Computed values

r2SCAN+rVV10 gives rock salt GaN with Zn on 16.7% of the cation sites and Ge on 16.7% of the cation sites (stress-free, one quasi-random Ga32Zn8Ge8N48 cell) a CN_eff(Ga) of 5.9, an average first-shell bond length of Ga of 2.105 Å, a CN_eff(Ge) of 5.9, an average first-shell bond length of Ge of 2.030 Å, a CN_eff(Zn) of 5.9 and an average first-shell bond length of Zn of 2.180 Å.

r2SCAN+rVV10 gives layered hexagonal (held flat) GaN with Ca on 16.7% of the cation sites and Ti on 16.7% of the cation sites (clamped to the wurtzite phase's (0001) plane at 0% biaxial strain, one quasi-random Ga32Ca8Ti8N48 cell) a CN_eff(Ga) of 3.2, an average first-shell bond length of Ga of 1.877 Å, a CN_eff(Ca) of 4.3, an average first-shell bond length of Ca of 2.220 Å, a CN_eff(Ti) of 3.7 and an average first-shell bond length of Ti of 1.909 Å.

r2SCAN+rVV10 predicts that GaN, layered hexagonal, buckling suppressed by constraint, cation-site dopants Zn (37.5%) and W (12.5%) (zero stress, one Ga$_{24}$Zn$_{18}$W$_6$N$_{48}$ special quasirandom structure (SQS)) (remark: an electronic state is unsure) has a CN_eff(Ga) of 3.7, an average first-shell bond length of Ga of 1.952 Å, a CN_eff(Zn) of 3.5, an average first-shell bond length of Zn of 2.008 Å, a CN_eff(W) of 4.0 and an average first-shell bond length of W of 1.911 Å.

r2SCAN+rVV10 predicts that rock salt GaN with P on 2.08% of the anion sites (Ga$_{48}$PN$_{47}$ cell at its equilibrium lattice parameters) has a CN_eff(Ga) of 5.9, an average first-shell bond length of Ga of 2.112 Å, a CN_eff(N) of 5.9, an average first-shell bond length of N of 2.110 Å, a CN_eff(P) of 6.0 and an average first-shell bond length of P of 2.284 Å.

r2SCAN+rVV10 gives GaN, layered hexagonal, buckling suppressed by constraint, Fe dopant on 4.17% of cation sites (zero stress, one Ga$_{46}$Fe$_2$N$_{48}$ special quasirandom structure (SQS)) a CN_eff(Ga) of 3.5, an average first-shell bond length of Ga of 1.937 Å, a CN_eff(Fe) of 3.6, an average first-shell bond length of Fe of 1.965 Å, a CN_eff(N) of 3.5 and an average first-shell bond length of N of 1.938 Å.

r2SCAN+rVV10 predicts that polar orthorhombic (Pca21) ZrO2 with Ga on 6.25% of the cation sites and compensating vacancies on 1.56% of the O sites (clamped to the polar phase's (111) plane at +2% biaxial strain, in its own lowest orientation, one quasi-random Zr30Ga2O63 cell) has a CN_eff(Ga) of 5.0, an average first-shell bond length of Ga of 1.970 Å, a CN_eff(Zr) of 6.4, an average first-shell bond length of Zr of 2.142 Å, a CN_eff(O) of 3.2 and an average first-shell bond length of O of 2.132 Å.

r2SCAN+rVV10 gives GaN, layered hexagonal, buckling suppressed by constraint, cation-site dopants Mg (4.17%) and Ta (2.08%) (zero stress, one Ga$_{45}$Mg$_2$TaN$_{48}$ special quasirandom structure (SQS)) a CN_eff(Ga) of 3.5, an average first-shell bond length of Ga of 1.942 Å, a CN_eff(Mg) of 4.0, an average first-shell bond length of Mg of 2.064 Å, a CN_eff(Ta) of 4.2 and an average first-shell bond length of Ta of 1.981 Å.